We ran DFT (PBE) on GaB2P3 (Cmc21, No. 36) ((100)-plane biaxial strain: -1.2%) (remark: doubtful: the gap is so narrow that the bands may be inverted) and found that its harmonic average of the effective mass of holes over crystal directions is 0.326 mₑ.